Cu2AlCrO4 (space group P-3m1) by r2SCAN+U → magnetic moment per atom 0.0 Bohr magnetons per atom
Cu2ZrF10 (space group P-6m2) by DFT (r2SCAN) → magnetic moment per atom 0.0 Bohr magnetons per atom
MnVS2 (space group R-3m) by DFT (r2SCAN) → magnetic moment per atom 0.0 Bohr magnetons per atom
SrAg2GeSe4 (space group I222) by HSEsol → magnetic moment per atom 0.0 Bohr magnetons per atom
chalcopyrite ZnGeAs2 (space group I-42d) by DFT-PBE → magnetic moment per atom 0.0 Bohr magnetons per atom
RbAgBi2Se4 (space group R-3m) by r2SCAN+rVV10 → magnetic moment per atom 0.0 Bohr magnetons per atom
Zr2Ta3B14 (space group Amm2) by DFT (r2SCAN) → magnetic moment per atom 0.0 Bohr magnetons per atom
TlFeO2 (space group I-42d) by DFT (r2SCAN) → magnetic moment per atom 0.0 Bohr magnetons per atom
Cu2CdSiS4 (space group I-42m) by HSEsol → magnetic moment per atom 0.0 Bohr magnetons per atom
Sc2PdAl3 (space group R-3m) by DFT (r2SCAN) → magnetic moment per atom 0.0 Bohr magnetons per atom
Ni2MnBr6 (space group P-31m) by r2SCAN+U (remark: the magnetic order is undecided) → magnetic moment per atom 0.0 Bohr magnetons per atom
ZnAlF5 (space group Immm) by r2SCAN0 → magnetic moment per atom 0.0 Bohr magnetons per atom